DFT results

According to r2SCAN, LaMg3Al8 [P3m1] has an imaginary part of the interband dielectric function at 3 eV of 12 and an imaginary part of the interband dielectric function at 5 eV of 3.3.